Computed values

LAK ΔSCF on r²SCAN geometries predicts that an O atom (of a hydroxyl; neighbours Zn at 2.04 Å (which has 4 O), In at 2.29 Å (6 O), In at 2.45 Å (6 O); H at 0.986 Å; 0.99 Å from the defect) at interstitial H (charge -1; as a hydroxyl; nearest metals Zn at 2.4 Å, Ga at 2.7 Å, In at 2.8 Å, In at 2.9 Å and Zn at 3.3 Å) in amorphous InGaZnO4 (a-InGaZnO4) (remark: a learned potential made the glass; metals trap two of the electrons, and in HSE06 such forms are almost never as stable as charge +1; includes a lasting rearrangement of the glass; without the cell's charged background, about 0.2 eV higher per unit of positive charge) has an O 1s chemical shift in binding energy, referenced to the average of all O sites in the defect-free film of 0.94 eV.